Computed values

With r²SCAN shifted to the HSE06 gap, we obtain for Tl₃Cs₂F₅ (C2/m, No. 12) an onset of direct absorption at 1 per μm of 3.52 eV, a theoretical onset above band gap of 0.00 eV, an onset of direct absorption at 10 per μm of 4.09 eV, a direct absorption at 589 nm of 0.00 per μm and an efficiency of an ideal solar cell 0.5 μm thick by direct absorption of 1.2 %. With r²SCAN+rVV10, we obtain for ordered Rb₀.₂₅K₀.₇₅Br (Cmmm, No. 65) a hole mass (along c) of 2.9 m_e, a hole mass (along a) of 3.0 m_e and a hole mass (along b) of 3.2 m_e. Calculations on Rb2GeTe3O12 (R-3m) with HSE06 yield a theoretical least direct gap of 2.84 eV, a theoretical band gap with spin-orbit coupling of 2.59 eV and a theoretical least direct gap with spin-orbit coupling of 2.85 eV. With r2SCAN, we obtain for La₂Rh₄Ge₃Bi (P-4m2, No. 115) a states at the Fermi level per eV per atom of its element (Bi 6p) of 0.28. Calculations on NaUO2Cl2 (Amm2) with HSE06 yield a theoretical band gap of 3.73 eV. Calculations on Be₂CuCsF₈ (R-3, No. 148) with r2SCAN yield a formation energy of -2.84 eV/atom. Calculations on CoAs₂Te₂O₁₀ (P-1, No. 2) with HSE06 yield a theoretical band gap of 3.51 eV. Calculations on PbMgHgF6 (P-31c) with r2SCAN yield an electron effective mass of 0.91 m_e. Calculations on BaSn2S5 (Pccn) with r²SCAN+rVV10 yield an electron effective mass of 0.48 m_e. With r2SCAN, we obtain for Ga₂Pd₅Zr (I4/mmm, No. 139) a volume of 15.2 Å³/atom. With r²SCAN+rVV10 shifted to the HSE06 gap, we obtain for GaMgAgTe₃ (Cm, No. 8) a theoretical onset above band gap of 0.15 eV, an onset of direct absorption at 10 per μm of 2.61 eV, a direct absorption at 589 nm of 6.1 per μm and an efficiency of an ideal solar cell 0.5 μm thick by direct absorption of 28.2 %. With r2SCAN, we obtain for Tl₃HgSr₄ (I4/mmm, No. 139) a colour CIELAB (L*) of 81, a colour CIELAB (a*) of 11, a colour CIELAB (b*) of -1 and a colour CIELAB (C*) of 11. With r2SCAN, we obtain for GaMnZr₂ (P4/mmm, No. 123) a states at the Fermi level of 0.55 per eV per atom. With r2SCAN, we obtain for Zn₂ScY₃ (P4/mmm, No. 123) a mean Bader charge (Y) of 1.17 e and a mean Bader charge (Zn) of -1.59 e. Calculations on AlGaSr₃Si₂ (Imm2, No. 44) with r2SCAN yield a formation energy of -0.54 eV/atom. With r2SCAN, we obtain for Cu₇Ni₂ (P-31m, No. 162) a site moments (Ni) of 0.11 μB. Calculations on In₃Pd₁₂Ni (P4/mmm, No. 123) with r2SCAN yield a states at the Fermi level of 0.77 per eV per atom. Calculations on AlAg₂PdSc₄ (R-3m, No. 166) with r2SCAN yield a colour CIELAB (L*) of 73, a colour CIELAB (a*) of 0.00, a colour CIELAB (b*) of 2 and a colour CIELAB (C*) of 2. With r2SCAN, we obtain for Np₃Cs₄O₁₀ (I4/mmm, No. 139) a nearest neighbours (Np–O) of 1.90 Å and a nearest neighbours (Cs–O) of 3.10 Å. Calculations on Am₃CmZr₄O₁₄ (R-3m, No. 166) with r2SCAN yield an energy above hull of 0.0 meV/atom, a cohesive energy of 6.90 eV/atom, a density of 8.57 g/cm³, a net moment of 11 μB per formula unit and a formation energy with spin-orbit coupling of -3.586 eV/atom. Calculations on Ga₄Pt₃Y (P4/mmm, No. 123) with r2SCAN yield a volume of 18.2 Å³/atom. Calculations on AgGdSrTe₂Se (Cmcm, No. 63) with r²SCAN+rVV10 yield a field gradient Vzz (Se) of -8.62 ×10²¹ V/m² and a field gradient's asymmetry (Se) of 0.83. Calculations on Ga₄Ti₂Dy (I4/mmm, No. 139) with r2SCAN yield a states at the Fermi level per eV per atom of its element (Dy 5d) of 0.45, a states at the Fermi level per eV per atom of its element (Ti 3d) of 1.07, a states at the Fermi level per eV per atom of its element (Ga 4s) of 0.018 and a states at the Fermi level per eV per atom of its element (Ga 4p) of 0.19. With r²SCAN+rVV10, we obtain for Bi₃Y₂La (Immm, No. 71) a permittivity at 633 nm (ε1) of 10 and a permittivity at 633 nm (ε2) of 12. With r²SCAN+rVV10, we obtain for C19H18ClNO (P-1) a field gradient Vzz (O) of 16.5 ×10²¹ V/m², a field gradient's asymmetry (O) of 0.96, a quadrupole coupling size (O) of 10.2 MHz, a highest NQR line (O) of 2.73 MHz, a field gradient Vzz (N) of 1.80 ×10²¹ V/m² and a field gradient's asymmetry (N) of 0.27. Calculations on SnSr (Pnma, No. 62) with r2SCAN yield a colour CIELAB (L*) of 74, a colour CIELAB (a*) of 2, a colour CIELAB (b*) of 4 and a colour CIELAB (C*) of 4. Calculations on AlV₆Ti (Amm2, No. 38) with r2SCAN yield a magnetic moment of 0.10 μB/atom. With r2SCAN, we obtain for Ni₂₀V₃B₆ (Fm-3m, No. 225) a shear modulus of 107 GPa, a Young's modulus of 282 GPa, a Poisson ratio of 0.32, a density of 8.31 g/cm³, a hydrostatic bulk modulus of 257 GPa and a universal anisotropy index of 0.00. With r2SCAN, we obtain for Al₆Au₅Y₃ (Pmmn, No. 59) a states at the Fermi level of 0.38 per eV per atom. With r2SCAN, we obtain for Ga₂CdLi₈ (R-3m, No. 166) a volume of 16.6 Å³/atom. Calculations on VPt9Sn2 (P4/mmm) with r2SCAN yield a states at the Fermi level of 0.43 per eV per atom. With r2SCAN, we obtain for AgCu₃ (C2/m, No. 12) a plasma frequency of 8.64 eV, a rms Fermi velocity of 11.5 ×10⁵ m/s, a resistivity times mean free path of 7.76 ×10⁻¹⁶ Ω m², a lowest plasma frequency of 8.57 eV, a highest plasma frequency of 8.73 eV and a resistivity times mean free path along best axis of 7.63 ×10⁻¹⁶ Ω m².